Formula; Space group; Case; Functional; Remark; Result
Hf₂N; Pnnm, orthorhombic; (001) surface plane, d_slab = 8.0 Å; SevenNet-0 (machine-learned potential); -; surface energy σ 1.76 J m⁻²
PdNi₃GeSi; P3m1, trigonal; (11-20) surface plane, d_slab = 4.0 Å; r2SCAN; -; "average distance from each atom to its closest neighbor 2.356 Å; film thickness (nucleus to nucleus) 2.344 Å; minimum distance between any two atoms 2.277 Å"
InGa4AsSb4; Cm; (010) surface, 4.3 Å film; PBEsol; -; ionization energy 4.89 eV
Li₂CaPbCl₆; R3, rhombohedral; Mg at the Li position (MgLi) (site 2 of 2), sublattice concentration 1/8; r2SCAN; -; "total magnetic moment per cell 1 μB; largest atomic spin magnetic moment 0.355 μB"
CdZn₅Te₆; P3m1, trigonal; In at the Zn position (InZn) (site 4 of 5), sublattice concentration 1/15; HSE06; doubtful: the run may have ended in a false, metastable or unconverged electronic or spin state; "calculated widest DOS gap near the Fermi level E_F 1.467 eV; calculated gap between the highest occupied and lowest unoccupied levels 0.000 eV"
SnSiO4; F-43m; -; HSE06; doubtful: the cell isn't fully relaxed; electron band mass 0.50 mₑ
Li₂UBr₆; C2/m, monoclinic; (110) surface plane, d_slab = 11.3 Å; PET-OMat-S (machine-learned potential); -; surface energy σ 0.00 J m⁻²
MgZr₃N; Pmmm, orthorhombic; -; MS0; -; density of states within about 0.4 eV of the Fermi energy 0.589 states/eV per atom
Sc₄Ag₂CuAl; R-3m, rhombohedral; neutral Sc vacancy (VSc) (8-fold site), 32-atom simulation cell, with respect to the elemental phases; WC; doubtful: it includes the strain energy of another functional's geometry; E_f 2.35 eV
In₂Se₂S₃; C2/m, monoclinic; -; MS-PBEl; doubtful: it includes the strain energy of another functional's geometry; mixing enthalpy with respect to C2/m In₂Se₅ and C2/m In₂S₅ -2.567 meV atom⁻¹
Co₂AlSi₂; P-3m1, trigonal; Sb at the Al position (SbAl), sublattice concentration 1/6; LDA; -; density of states within about 0.4 eV of the Fermi energy 0.280 states/eV per atom
TiRh₄Al₃; P4/mmm, tetragonal; neutral Al vacancy (VAl) (site 2 of 3), 32-atom simulation cell, with respect to the elemental phases; PET-OMat-S (machine-learned potential); -; E_f 2.49 eV
CrNi2; I4/mmm; (001) surface, 10.7 Å film; LDA; -; density of states within about 0.2 eV of the Fermi energy 1.166 states/eV per atom
Mg₅Pd₄In₄; P-1, triclinic; neutral Mg vacancy (VMg) (site 1 of 2), 26-atom simulation cell, with respect to the elemental phases; HSE06; doubtful: it includes the strain energy of another functional's geometry; E_f 1.61 eV
La₄Pd₃PtP₂As₂O₄; Fmm2, orthorhombic; -; HSE06; -; density of states within about 0.4 eV of the Fermi energy 0.261 states/eV per atom
CuSO4; P21/m; sheet, 3 layers; rVV10; not the ground state; electron band mass 4.91 mₑ
YRhGe; Pnma, orthorhombic; (110) surface plane, d_slab = 3.6 Å; PBEsol; -; surface energy σ 1.66 J m⁻²
Ti₃Rh₂In₃; P-62m, hexagonal; neutral Ti on the In site (TiIn), cell size N_atoms = 24; r2SCAN+SOC; -; density of states within about 0.4 eV of the Fermi energy 0.750 states/eV per atom
Zr₂NbCN₂; P-3m1, trigonal; -; MS-PBEl; -; density of states within about 0.4 eV of the Fermi energy 0.315 states/eV per atom
WRuCu₂Al₆; Amm2, orthorhombic; -; PET-OMAD-S (machine-learned potential); -; bulk modulus 138 GPa
TiNb₅Al₂C₄; P-3m1, trigonal; neutral Al on the C site (AlC) (next to 6 Nb), 48-atom simulation cell, with respect to the elemental phases; PBEsol; -; E_f 5.61 eV
KCa₂BiO₅; Immm, orthorhombic; -; PBEsol; -; maximum zone-centre vibrational frequency of the computational cell 650.5 cm⁻¹
Sr₃V₂O₈; C2, monoclinic; (100) surface plane, d_slab = 13.1 Å; HSE06; -; ionization energy 6.68 eV
TaVPd₁₀; C2/m, monoclinic; -; PBEsol; -; total magnetic moment per atom 0.08 μB per atom